First-principles data

CuCaO₂ (P4/mmm, No. 123), W(Ca) defect, 1 in every 8 substituted | HSE | substitution energy E_sub 4.03 eV
Al₂Ga₄P₅As (P3m1, No. 156), neutral V(Ga) defect (site 1 of 4), 36-atom simulation cell, with respect to the elemental phases | GGA-PBEsol (remark: doubtful) | defect formation energy 4.14 eV
Sc4CoCu3 (P4/mmm), (110) surface, 11.2 Å film | SevenNet-l3i5 (machine-learned potential) | surface formation energy 0.97 J/m^2
Sc6IrAs2 (P-62m), (10-10) surface, 12.6 Å film | HSE (remark: doubtful: it includes the strain energy of another functional's geometry) | surface formation energy 0.85 J/m^2
Ni₃Co (P6̄m2, No. 187), (112̄0) surface, d_slab = 7.4 Å | r²SCAN (remark: doubtful: it includes the strain energy of another functional's geometry) | surface formation energy 2.48 J/m^2
LiBi3O4At2 (Amm2), (110) surface, 5.9 Å film | HSE | mean nearest-neighbour distance 2.306 Å | slab thickness between the outermost nuclei 6.493 Å | smallest interatomic separation 1.881 Å
hexagonal Ho₂O₃, (112̄0) surface, d_slab = 5.4 Å | GGA-PBEsol (remark: not the ground state) | mean nearest-neighbour distance 2.168 Å | slab thickness between the outermost nuclei 3.837 Å | smallest interatomic separation 2.080 Å
Co₂Ir₂ZrHfSc₂ (P4̄m2, No. 115) | AM05 | near-Fermi-level density of states (DOS, window half-width ≈ 0.4 eV) 0.748 states/eV per atom
Sr₂AsCl (R3̄m, No. 166), (112̄0) surface, d_slab = 6.7 Å | GGA-PBEsol | electron affinity (EA) 2.98 eV
LaSeCl (Pnma) | GGA-PBEsol | V/N 24.3 Å^3/atom
Ni₄ZrHf₃Ge₄ (Pm, No. 6) | PET-OMat-S (machine-learned potential) | V/N 15.4 Å^3/atom
Mo₃WNb (I4mm, No. 107), (110) surface, d_slab = 8.9 Å | GGA-PBEsol | near-Fermi-level density of states (DOS, window half-width ≈ 0.2 eV) 0.789 states/eV per atom
NaLiNb2Se4 (P-3m1), (10-10) surface, 15.1 Å film | r²SCAN | work function Φ 4.46 eV
3R-LiTiS2 (R-3m) | GGA-PBEsol | near-Fermi-level density of states (DOS, window half-width ≈ 0.4 eV) 0.499 states/eV per atom
HfCo4Ge6 (I-42m) | GAM (remark: doubtful: it includes the strain energy of another functional's geometry) | formation energy -0.11 eV atom⁻¹
NiCo₃O₈ (R3̄m, No. 166), neutral Ni(Co) defect, 24-atom simulation cell, with respect to the elemental phases | DFT-LDA (remark: doubtful: it includes the strain energy of another functional's geometry) | defect formation energy 0.70 eV
AlAuS₂ (P4₂/m, No. 84), (101) surface, d_slab = 16.7 Å | r²SCAN+SOC (remark: doubtful: it includes the strain energy of another functional's geometry) | surface formation energy 0.40 J/m^2
SnY₄Te₄ (C2/m, No. 12), (010) surface, d_slab = 6.4 Å | GGA-PBEsol | theoretical bandgap 0.00 eV
In₄Sr₃BaP₄ (I4mm, No. 107) | PET-MAD-S 1.6 (machine-learned potential) | formation energy -0.85 eV atom⁻¹
Ga₂₅In₂Hf₉ (I4/mmm, No. 139), well-separated dopants | GGA-PBEsol | near-Fermi-level density of states (DOS, window half-width ≈ 0.4 eV) 0.276 states/eV per atom | energy change ΔE on forming the pair from isolated defects 0.017 eV
ScRu2P2 (I4/mmm), (100) surface, 6.0 Å film | r²SCAN | near-Fermi-level density of states (DOS, window half-width ≈ 0.2 eV) 0.587 states/eV per atom
BiIrTi₆ (Pm3̄, No. 200), Cu(Ir) defect, 1 in every 4 substituted | HSE | near-Fermi-level density of states (DOS, window half-width ≈ 0.4 eV) 0.640 states/eV per atom
CaSn4Se5 (Immm), Bi substituting for Sn (site 2 of 2), 1 in 12 | BEEF-vdW (remark: doubtful: the k-points may have missed a band edge, or a crossing of bands) | theoretical maximum gap around the Fermi energy 0.461 eV
ordered GaAs₀.₄Sb₀.₆ (Cm, No. 8), neutral V(As) defect (site 2 of 2), 30-atom supercell | r²SCAN | mean outward displacement of first-shell atoms from the defect site -0.203 Å | largest host-atom relaxation distance 0.811 Å